Rb2MgZn2Se4 (C2/m) | AM05 (remark: doubtful: it includes the strain energy of another functional's geometry) | formation enthalpy: -1.0 eV per atom